Simulation summary

formula & symmetry & system & method & remark & result \\
\hline
CoNi2Al & R3m & - & GGA-PBE & doubtful & total magnetic moment per atom 0.50 μ_B/atom \\
Zn2CdS3 & I-4m2 & (001)-plane biaxial strain: -1% & PET-OMat-S (machine-learned potential) & - & energy relative to the unstrained structure 1.034 meV atom⁻¹; mean biaxial stress (tension positive) -0.760 GPa \\
SnSi4C5 & P3m1 & +1.6% biaxial strain in the (0001) plane, other dimensions held & GLLB-SC & - & calculated smallest direct gap 3.128 eV \\
Cd2MgSeTe2 & Cm & +3% axial strain in the [010] direction & RPBE & - & calculated energy gap 1.03 eV \\
Zr2HF & P-4m2 & under 6 GPa & r²SCAN & - & density of states N(E) averaged over approximately E_F ± 0.2 eV 0.393 states/eV per atom \\
Ga2NP & P3m1 & (0001) plane strained biaxially by -4.5%, remaining dimensions unchanged & r²SCAN & - & density of states N(E) averaged over approximately E_F ± 0.2 eV 0.078 states/eV per atom \\
ordered Mg0.5Zn0.5Sc2O4 & F-43m & in the unit cell of MgZnIn4O8 & GGA-PBEsol & - & directional harmonic mean hole mass ⟨1/m_h*⟩⁻¹ 1.051 m₀ \\
ordered AlSe0.75S0.25 & P3m1 & - & rSCAN & doubtful: it includes the strain energy of another functional's geometry & formation energy -0.88 eV per atom \\
AgCu5I6 & Pm & +1.5% uniaxial strain along [010], other dimensions held & GGA-PBE & - & directional harmonic mean hole mass ⟨1/m_h*⟩⁻¹ 0.444 m₀; energy relative to the unstrained structure 1.057 meV atom⁻¹; uniaxial stress σ (positive in tension) 0.831 GPa \\
VFeNiSi & I-4m2 & at 16 GPa & GGA-PBEsol & - & density of states N(E) averaged over approximately E_F ± 0.4 eV 1.161 states/eV per atom; highest spin moment of any atom 0.000 μ_B \\
CsAuSe & Cmcm & +3.6% uniaxial strain along [100] & PBE+SOC & - & calculated smallest direct gap 1.814 eV \\
In4GaScN6 & Cm & - & r²SCAN & - & conduction-band effective mass 0.17 m₀ \\